First-principles data

## Pt3S2O2 (P4232)
r2SCAN results
calculated density: 9.860 g/cm³
mean nearest-neighbor separation: 2.165 Å
lattice parameter along the a axis: 6.123 Å
average distance between O and its 3 nearest neighbours: 2.165 Å
average distance between S and its 3 nearest neighbours: 2.165 Å

## ZrNbTe4 (zirconium niobium telluride) (P-3m1, #164), neutral Te-on-Nb antisite defect (TeNb), 24-atom cell, from the pure elements
HSE06+D3(BJ) results
remark: doubtful: it includes the strain energy of another functional's geometry
formation energy: 2.5 eV

## Sr2PtPd3Si4 (C222), neutral Pd vacancy (4-fold site), 30-atom cell, from the pure elements
r2SCAN results
formation energy: 1.8 eV

## Zr5Ru6Al intermetallic (C2/m, #12), Zr-site Ta (TaZr) (site 3 of 3), 1 in 10
MACE-MPA-0 (machine-learned potential) results
substitution energy: 0.4 eV

## RbKAgP (rubidium potassium silver phosphide) (Amm2, #38), neutral Ag-on-Rb antisite defect (AgRb), 32-atom cell
DD-RSH-CAM results
calculated largest Eg near the Fermi energy: 1.928 eV
calculated occupied-unoccupied gap: 1.928 eV

## LaRhAsO (P4/nmm), (100) surface, 6.1 Å film
HSE06 results
calculated band gap: 0.0 eV

## Rb2PBr5 (I4mm, #107)
mBEEF results
CBM effective mass: 0.65 m₀

## RaBe2P2 (radium beryllium phosphide) (I4/mmm, #139)
r2SCAN+D3(BJ)-ATM results
calculated direct gap Eg,dir: 0.833 eV

## Mg2Zn2Al intermetallic, (100) surface slab, about 13 Å thick (on the ordered crystal's own axes)
HISS results
calculated band gap: 0.0 eV

## Ta10Ge5Si (I422, #97)
BEEF-vdW results
remark: doubtful: it includes the strain energy of another functional's geometry
E_f: -0.4 eV atom⁻¹

## Zr3CoAl3Sn2 intermetallic (P-62m, #189), (10-10) surface plane, 6.0 Å film
PBEsol+DMFT results
largest paramagnetic-state d-shell local moment at long times: 0.074 μB
largest instantaneous d-shell moment m_inst: 1.405 μB

## Ba4SrAu intermetallic (P21/m, #11), (010) surface plane, 4.2 Å film
BLYP+D3(BJ) results
WF: 0.7 eV